According to r2SCAN, YIr3 in R-3m has an E<sub>form</sub> of -0.64 eV atom⁻¹. According to r2SCAN, AuPtTh in P-6m2, #187 has an E<sub>form</sub> of -0.93 eV atom⁻¹. At the r2SCAN level, PSn in I4mm, #107 shows an E<sub>form</sub> of -0.01 eV atom⁻¹. At the r2SCAN+rVV10 level, BiClSe in Pnma, #62 shows an E<sub>form</sub> of -0.82 eV atom⁻¹. According to optB86b-vdW, AgBiCl<sub>2</sub>S in Cmcm, #63 has an E<sub>form</sub> of -0.74 eV atom⁻¹. At the vdW-DF3-opt2 level, ClI<sub>3</sub>Pb<sub>3</sub>Te in P-3m1, #164 shows an E<sub>form</sub> of -0.68 eV atom⁻¹. According to r2SCAN+D4, Br<sub>2</sub>Pt in Pnnm, #58 has an E<sub>form</sub> of -0.26 eV atom⁻¹. In the lab, Br2Pt (phase not stated) shows a formation enthalpy of -82 kJ/mol (298 K). According to r2SCAN, Ag<sub>3</sub>Bi<sub>2</sub>CsRb<sub>2</sub> in R3m, #160 has an E<sub>form</sub> of -0.32 eV atom⁻¹. At the r2SCAN level, Ge<sub>4</sub>Ir<sub>4</sub>Na<sub>3</sub> in I-43m, #217 shows an E<sub>form</sub> of -0.37 eV atom⁻¹. According to r2SCAN, H<sub>3</sub>NbYZr in P4/nmm, #129 has an E<sub>form</sub> of -0.51 eV atom⁻¹. At the r2SCAN level, BaMgO<sub>5</sub>Tb<sub>2</sub> in Immm, #71 shows an E<sub>form</sub> of -3.44 eV atom⁻¹. At the r2SCAN+rVV10 level, Ba<sub>3</sub>MoN<sub>2</sub>O<sub>3</sub> in Fmm2, #42 shows an E<sub>form</sub> of -2.18 eV atom⁻¹.